Q: What does HSE06 hybrid DFT give for monoclinic Cl6CsCuZn2 (space group No. 15)?
A: The computed least direct gap is 4.10 eV and the computed band gap with spin-orbit coupling is 4.08 eV.

Task: estimate the HSE06 hybrid DFT result for monoclinic F6KRb2Tl (space group No. 12).
Answer: computed least direct gap 5.94 eV, computed band gap with spin-orbit coupling 5.75 eV and computed least direct gap with spin-orbit coupling 5.92 eV